Computed values

- diamond (C), Al–N defect pair (Al_{C}–N_{C}), charge -1, spin 1/2, about Cs symmetry, nucleus: C with 4 C at 1.53 to 1.55 Å, 2.35 Å from the atom with the most spin, mean of 2 alike: DD-PBE0 on HSE06 geometries isotropic ¹³C hyperfine coupling a 39.4 MHz, axial ¹³C hyperfine coupling b (A∥ = a + 2b) 2.93 MHz, net spin on the atom (in its Voronoi cell) 0.030 electrons